When Rb2PdNiH6 [P-3m1] is calculated with TPSS, the theoretical minimum direct energy gap is 0.150 eV.

When Ag2ZnSiS4 [Pc] (+1.5% uniaxial strain along [010]) is calculated with SCAN0, the theoretical minimum direct energy gap is 3.985 eV. Experiment gives unstrained Ag2ZnSiS4 (Pc) an optical gap of 3.28 eV.

When InTlF6 [R-3] is calculated with GGA-PBEsol, the theoretical minimum direct energy gap is 2.735 eV.

When ZnPb4Se5 [R-3m, No. 166] (lattice parameters set to Pb4CdSe5 values) is calculated with HSE, the theoretical minimum direct energy gap is 0.727 eV.